We ran LAK + Landauer transport on the Ni-doped Σ11(332)[1-10] symmetric tilt grain boundary in bcc Mo (substituting for Mo, 1.07 solute atoms per nm²) (remark: the same calculation in r2SCAN missed its lab check on pure metals' clean boundaries; may not be converged) and found that its solute contribution to the specific grain boundary resistance is -0.076 fΩ m², its specific resistance (resistance × area) is 0.881 fΩ m², its mean reflection coefficient for electrons is 50.5 % and its area-normalised Landauer conductance, G/A is 0.5732 ×10¹⁵ S/m².

We ran hybrid DFT (HSE06) on a-In-Ga-Zn-O (In:Ga:Zn = 1:3:2) containing an O_i defect (at a site where it rests at charge 0 as a peroxide ion, with O bonded to Ga at 1.94 Å, Ga at 2.12 Å, and O bonded to Zn at 2.02 Å, Ga at 2.16 Å, Zn at 2.19 Å) (remark: a learned potential made the glass; not checked against measurements, and a related check on crystals missed; a single hole may be bound too weakly; one site in one model; a lower form of another sort isn't counted) and found that its (-/0) defect level below the bottom of the conduction band is 1.46 eV, its (2-/-) defect level below the bottom of the conduction band is 1.99 eV, its (-/0) defect level above the top of the valence band is 1.33 eV and its (2-/-) defect level above the top of the valence band is 0.79 eV.

We ran DFT (PBEsol) on CoFe in Pm-3m (in tension along [110], other stresses relaxed) and found that its strain perpendicular to both the pulling direction and [001] at 1% axial extension is 0.1 %, its strain perpendicular to both the pulling direction and [001] at 2.5% axial extension is 0.1 %, its strain perpendicular to both the pulling direction and [001] at 5% axial extension is 0.3 %, its strain perpendicular to both the pulling direction and [001] at 7.5% axial extension is 0.3 %, its strain perpendicular to both the pulling direction and [001] at 10% axial extension is 0.3 % and its strain perpendicular to both the pulling direction and [001] at 12.5% axial extension is 0.3 %.

When CF2 on AlN(0001) carrying F at a 3:4 ratio to the top Al atoms (coverage 1.00 per nm², intact) is calculated with r²SCAN+rVV10 (remark: the slab has an unscreened polarization field; at best metastable, as a reacted form is lower in r2SCAN+rVV10; a bond of the surface opens), the sum of the net atomic Bader charges over the adsorbate is 0.02 e and the vacuum level shift ΔE_vac due to adsorption is 0.05 eV.